DFT results

Fe7Co (Fmmm, orthorhombic)
functional: DFT-r2SCAN
remark: doubtful: it relaxed to a cell whose proportions differ from the given one's by over 8%
average DOS within approximately ±0.4 eV of the Fermi level: 0.625 states/eV per atom
spin polarization near EF: -52.79 %
maximum site-projected spin moment: 2.900 μ_B

MgScS2 (R-3m, rhombohedral), (11-20) face, thickness t = 7.2 Å
functional: WC
E_vac − EF: 2.85 eV

Sr5Au2Sn5 (C2/m, monoclinic), neutral vacant Sr site (next to 1 Au, 8 Sn and 5 Sr), 36-atom cell, μi = μi(pure element)
functional: SOGGA11
remark: doubtful: it includes the strain energy of another functional's geometry
ΔEf: 1.99 eV

Mg2ZnCoF8 (P-1, triclinic)
functional: r2SCAN+rVV10
maximum site-projected spin moment: 2.767 μ_B

Ba2SrNBi (P4/mmm, tetragonal), neutral Sr on the Ba site, calculated in a cell of 30 atoms
functional: HSEsol
remark: doubtful
theoretical largest energy gap near the Fermi level: 0.237 eV

ScVPd14 (P4/mmm, tetragonal)
functional: DFT-r2SCAN
cell parameter a: 5.518 Å
lattice parameter c: 7.886 Å

Mn2FePdCoNi (I4mm)
functional: DFT-PBEsol
formation energy from the elements: 0.04 eV/atom

HfZn8 (I4/mmm, tetragonal), neutral H in an interstitial position, calculated in a cell of 27 atoms
functional: SOGGA
average DOS within approximately ±0.4 eV of the Fermi level: 0.335 states/eV per atom